Calculated properties

[r2SCAN+rVV10] hydroxylated (0001) surface of α-Al2O3 at a bridging OH coverage of 15.3 nm⁻², band of the O-H stretch of hydrogen-bonded OH bonded to two Al (the higher in wavenumber of 2 such; one mode per cell) at the reacting site before the step O-SiMe3* + ZnEt2 → O-ZnEt* + SiMe3Et (earlier: SiMe3(NMe2) binds at O-H and loses NMe2 as HNMe2), cell area 1.4 nm² (remark: not checked against measurements): IR intensity per cell with the field normal to the surface = 140 km/mol
[RPBE on r2SCAN+rVV10 geometries] polar o-phase (Pca21) Hf0.5Zr0.5O2 (001) layer between two grounded Si-terminated CoSi2 (001) contacts, 8 cation planes thick, ordered alloy, fluorite-type CoSi2 strained to fit the film, abrupt single-domain model, polarization counted from cubic fluorite, with 1/2 O added and 1/2 H added for each outermost cation at its top interface, polarized away from the top interface (remark: not checked against measurements; the electrode is strained by up to 5.1%; an electrode reconstructed; includes any change in the interface's reconstruction): energy of OH addition to the stoichiometric interface with respect to O2 and H2 at 0 K, uncorrected = -3.70 eV per OH added
[DFT-PBEsol] F diffusion along the Σ5 (001) twist grain boundary in bcc Mo (remark: the same calculation in r2SCAN missed its lab check): segregation energy from the energetically most favorable site in bulk molybdenum (negative if exothermic) = -2.28 eV
[ωB97M-V//ωB97X-D3(BJ)] gas-phase abstraction Ni(EtCp)2 + CH3 → Ni(cyclo[C(CH2CH2)CHCHCHCH])(EtCp) + CH4 (remark: spin-contaminated): transmission coefficient κ (Eckart tunneling, highest TS, 100 °C) = 13, transmission coefficient κ (Eckart tunneling, highest TS, 200 °C) = 4.4, transmission coefficient κ (Eckart tunneling, highest TS, 300 °C) = 2.7, transmission coefficient κ (Eckart tunneling, highest TS, 400 °C) = 2
[rev-vdW-DF2] bare (0001)-oriented ruthenium surface, ordered monolayer of the carboxylic acid C8H8O2 (R-COOH → RCOO* + ½ H2, R = benzyl) (remark: this kind of calculation missed its lab check): most stable coverage by energy per molecule (among 3.17, 3.97 and 4.54) = 3.97 molecules/nm²
[DFT (r2SCAN)] Ge1 Te1 (space group R3m, No. 160), polar rhombohedral structure, in compression along [10-10], other stresses relaxed (remark: past the first instability in r2SCAN): relative volume change at 10% compressive strain = 1.7 %, relative volume change at 12% compressive strain = 4.1 %, relative volume change at 14% compressive strain = 5.1 %, relative volume change at 16% compressive strain = 5.3 %, relative volume change at 18% compressive strain = 4.9 %, relative volume change at 19% compressive strain = 4.1 %
[PBEsol ΔSCF on HSE06 geometries] layer of (001)-oriented m-HfO2 with an amorphous SiO2 underlayer, O atom (bonded to 2 Si at 1.62 to 1.65 Å with an angle of 109°; 5.3 Å from the defect's centre; 2.0 Å into the amorphous SiO2 from the interface) at an O vacancy (charge 0; 6.2 Å into the amorphous SiO2 from the interface) in a stack (remark: atoms' shifts narrowly missed their lab check; one small model of the interface; includes this model's interface dipole): O 1s binding energy shift with respect to the average peak position within the monoclinic HfO2 without the defect = 1.50 eV, initial-state contribution to the O 1s core-level shift relative to the average line inside defect-free monoclinic HfO2 = 0.19 eV, total minus initial-state O 1s binding-energy shift, both referenced to the average inside monoclinic HfO2 without the defect = 1.31 eV
[DFT-PBEsol] α-cristobalite SiO2(101) surface with 4.9 single silanol groups per nm², band of the rock of CH3 bonded to N (mixed with the antisymmetric N-C stretch of CH3 bonded to N; the 3rd highest in wavenumber of 3 such; 6 modes per cell) at the reacting site after the step La-O-H* + Hf(NMe2)4 → La-O-Hf(NMe2)3* + HNMe2 (earlier: LaCp3 binds at O-H and loses Cp as CpH, then H2O replaces the grafted group's Cp with OH, releasing CpH (twice)), cell area 1.6 nm² (remark: not checked against measurements; another conformer than in r2SCAN+rVV10; other bonds also changed, which the equation doesn't show; the product may have lower forms; rough, from few k-points): integrated IR absorption intensity per cell, summed over both in-plane polarisations = 130 km/mol
[TASK on r2SCAN geometries] InGaZnO4:Si (R3m) at a doping concentration of 4.9×10²⁰ cm⁻³ (4% of Ga replaced), gallium and zinc occupying different crystal layers, neutral dopant superlattice, r2SCAN cell parameters of the undoped host, SOC excluded (remark: not checked against measurements): free electrons per dopant = 1
[RPBE//r2SCAN+rVV10] initially clean Ag(111) after adsorption of 20.8 H atoms per nm², reaction H(g) → H(surface), 0.86 nm² surface cell (remark: r2SCAN+rVV10 missed its lab check; a rebuilt layer, which a real surface needn't reach): mean ΔE_rxn from zero up to this coverage = -1.81 eV
[rev-vdW-DF2//r2SCAN+rVV10] SnO2(110) (rutile, fluorinated, F coverage 9.3 nm⁻²), reaction Sn* + F* + H(Me2amd)(g) → Sn(Me2amd)* + HF(g) (Me2amd = N,N'-dimethylacetamidinate) at a top Sn atom (originally bonded to 5 O and 1 F), 1.29 nm² surface cell (remark: not checked against measurements; sensitive to the slab's thickness): ΔE_uptake of the ligand = -0.21 eV
[rev-vdW-DF2] CH3CH2OH* → CH3CHOH* + H* step on the (111) facet of Ir precovered with 1.9 hfac per nm², 1.61 nm² cell, hfac: hexafluoroacetylacetonate (remark: this method missed its lab check on clean surfaces' barriers; the barrier may be too high, as the path starts above the reactants' lowest state; any barrier to entering the layer is left out): apparent activation energy relative to the gas-phase reactant = -0.07 eV
[DD-r2SCAN] 4H-SiC, vanadium dopant on a Si site paired with the C vacancy, C(h) and Si(h) sites, total moment 0 μB at q = -1 and 1 μB at q = -2, metastable geometry at q = -2: mass-weighted structural difference ΔQ = (Σ m_i ΔR_i²)^½ between charge states -1 and -2 = 0.78 amu^½ Å, largest atomic displacement between the -1 and -2 charge states = 0.08 Å
[r2SCAN + T-matrix and Boltzmann transport] B1 N1 (space group F-43m, No. 216), Zr dopant on a B site, neutral charge state, 1 unpaired electron, defect concentration 1 × 10²⁰ cm⁻³ (remark: this method missed its lab check; leaves out scattering by the defect's spin or reorientation; the force constants are rough): suppression of the phonon thermal conductivity at room temperature = 70 %, 300 K thermal resistivity rise due to defects = 2.9 m K/kW
[rev-vdW-DF2] reaction Rh(CH2CHCH2)* → Rh* + CH2CHCH2* on Al/Rh-terminated RhAl(110) precovered with 3.0 I per nm², surface cell area 1.01 nm² (remark: this method missed its lab check on clean surfaces' barriers; DFT didn't follow the whole path): E_a from the adsorbed reactant = 1.24 eV, E_a of the reverse step, with the products adsorbed apart as the reference = 1.03 eV, TS energy shift, covered minus clean surface, gas-referenced = -0.28 eV
[DFT-PBEsol] body-centered cubic Nb, substitutional Mg atom paired with a monovacancy, at the global minimum of its migration energy profile (remark: a rival form or path lies close; this method missed its lab check): minimum principal component of the elastic dipole tensor (positive = expansive) = -9.5 eV, intermediate principal elastic dipole component (sign convention: positive = expansive) = -5.0 eV, highest principal component of the elastic dipole tensor, P_max (positive for expansion of the host) = -5.0 eV
[DFT-PBEsol] hydroxylated monoclinic HfO2(-111), with 2.3 terminal OH and 2.3 bridging OH per nm², band of the Mo-Cl stretch of Cl bonded to Mo (mixed with the Hf-O stretch of O bonded to Hf and Mo; Hf-O stretch of OH bonded to two Hf; 2 modes per cell) at the reacting site after the step O-H* + MoO2Cl2 → O-MoO2Cl* + HCl, 1.3 nm² cell (remark: such values missed their lab check in r2SCAN+rVV10; the product may have lower forms; less sure, as it couples to atoms that were held): intensity-weighted ⟨ν̃_harm⟩ = 414 cm^-1
[DFT (r2SCAN)] Al1 C1 Ti2 (space group P63/mmc, No. 194), Fe interstitial (remark: not checked against measurements): heat of solution of Fe from bulk iron = 1.40 eV
[r2SCAN+rVV10] phosphosilicate glass with one P to eight Si (modelled as Si32P4O74), reaction Si-O + CH3OH → Si-OCH3 + H-O of one molecule with one Si-O bond, at one 1.63 Å bond picked for a low transition state, with the attacked Si bonded to 4 O, and the leaving O to 1 P and 1 Si at an angle of 155° to the bond, at the transition state (remark: the glass is a bond-switching model): Si–O distance for the scissile bond (attacked to departing atom) = 2.53 Å, distance between the attacked Si and the O of the molecule = 1.74 Å, O(molecule)–H(transferred) distance = 1.01 Å, O···H distance (leaving atom to transferred atom) = 1.69 Å
[r2SCAN with HSE06 band edges + a polaron self-interaction correction] ordered Hf0.5Zr0.5O2 (space group Cmmm, No. 65), Li dopant on a Hf site (remark: the host's gap may be too narrow; the carriers probably lie mostly on the host's atoms): (2−/3−) CTL above the VBM = 1.09 eV, (2−/3−) CTL below the CBM = 4.21 eV
[r2SCAN+rVV10] bilayer of GaSe-type GaInSe2 (Se-Ga-In-Se from the bottom) on GaSe-type GaInSe2 (Se-In-Ga-Se from the bottom) sliding from AbbA BccB to AbbA CaaC stacking, anion positions in capital letters, lowest atomic plane first (remark: not checked against measurements; the shear stress is rough): maximum interlayer shear stress = 300 MPa
[LAK on r2SCAN geometries] amorphous In-Zn oxide (In:Zn = 2:1), In atom (neighbours O at 2.09, 2.12, 2.19, 2.21, 2.26 and 2.52 Å; nearest metal Zn at 3.13 Å; 6.17 Å from the defect) at an O vacancy holding one H (charge 0; as H on metal; the missing O was bonded to 2 In and 2 Zn; nearest metals Zn at 1.8 Å, Zn at 2.1 Å, In at 2.5 Å, In at 2.8 Å and In at 3.1 Å) (remark: a learned potential made the glass; it may ionize in a larger cell; this form is never the stable one in HSE06): atomic s spin population ρ_s in the PAW sphere = 0.002 electrons, spin-up minus spin-down p occupancy of the atom's PAW sphere = 0.001 electrons, d spin density integrated over the atom's PAW sphere = 0.000 electrons
[DFT (LDA)] periodic (001) heterostructure of alternating SrZrO3 and BaZrO3 perovskite layers, alternating 1 and 1 cation layers, zero stress, P21/m, pseudocubic a ≤ b, monodomain at 0 K, clamped (remark: not checked against measurements): avg. static dielectric constant κ = 38.7, out-of-plane static relative permittivity = 40.0, static dielectric constant ε_0 in the a direction = 37.8, static dielectric tensor component ε_bb = 38.2, zero-frequency relative permittivity for E ∥ c = 40.0
[r2SCAN with half a core hole] amorphous In-Ga-Zn oxide (In:Ga:Zn = 2:1:2), O atom (neighbours Ga at 1.89 Å (which has 4 O), Zn at 1.97 Å (4 O), Zn at 2.01 Å (4 O), In at 2.25 Å (6 O); 3.89 Å from the defect) at an O vacancy (charge +2; the missing O was bonded to 1 In, 1 Ga and 1 Zn; nearest metals Zn at 2.7 Å, Zn at 2.7 Å, Ga at 2.8 Å, In at 3.1 Å and Ga at 3.6 Å) (remark: such values missed their lab check; a learned potential made the glass; includes a lasting rearrangement of the glass): O K-edge onset energy relative to that of the same atom in the defect-free cell = 1.08 eV, change in oxygen K-edge X-ray absorption centroid energy from that of the same atom without the defect = 0.26 eV